We ran SevenNet-l3i5 (machine-learned potential) on NbTlK2O4 in I-42m and found that its volume is 21 Å³ per atom.

We ran PET-MAD-S 1.6 (machine-learned potential) on Al4NPAs2 in P-4m2 and found that its bulk modulus is 88 GPa.

We ran SOGGA on Cu7MgS5Se3 in P3m1 ((0001) plane strained biaxially by +0.5%) and found that its DOS within ~0.4 eV of E_F is 0.730 states/eV per atom, its strain energy is 0.230 meV per atom and its average in-plane stress (σ_xx + σ_yy)/2 (tensile > 0) is 0.444 GPa.

When Ba2ULi2S5 in C2/m is calculated with optB88-vdW+U+SOC, the magnetic moment per atom is 0.2 μB/atom.

We ran HSE on Bi2O3 in P-421c ((001)-plane biaxial strain: +1%, cell clamped out of plane) and found that its theoretical energy gap is 2.7 eV. As measured, unstrained Bi2O3 (β, tetragonal, P-421c) has a band gap of 2.58 eV.

When Pd8Ge2Bi in C2/m is calculated with r²SCAN, the volume is 16 Å³ per atom.

We ran r²SCAN on IrMn3 in I4/mmm ((001) plane strained biaxially by -1.2%) (remark: doubtful) and found that its magnetic moment per atom is 0.6 μB/atom.

When In2TeSe in Fmmm (-0.75% biaxial strain in the (010) plane) is calculated with GGA-PBEsol, the strain energy is 0.805 meV per atom and the average in-plane stress (σ_xx + σ_yy)/2 (tensile > 0) is -0.533 GPa.

We ran HSE on Ga2Li2SiS6 in Cc and found that its heat of formation is -1.0 eV atom⁻¹.

We ran mTASK on Na2SiMoN4 in I-4 (+3% biaxial strain in the (001) plane) and found that its theoretical energy gap is 3.3 eV.

We ran GGA-PBEsol on Co in P4132 ((001) plane strained biaxially by -3.6%) and found that its DOS within ~0.4 eV of E_F is 1.042 states/eV per atom, its spin polarisation of the electronic states near the Fermi level is -59.05 %, its largest single-site spin moment (m_max) is 1.692 μB and its average in-plane stress (σ_xx + σ_yy)/2 (tensile > 0) is -14.42 GPa. Experiment gives unstrained Co (P63/mmc) an ordered moment of 1.72 μB (for Co, 0 K, neutron diffraction).

When Ni7CoSi2Ge2 in Pm (at 15 GPa) is calculated with r²SCAN, the DOS within ~0.4 eV of E_F is 0.416 states/eV per atom.